Calculated properties

CoCuAl5 (R3m) by PET-OMat-S (machine-learned potential) => bulk modulus 104 GPa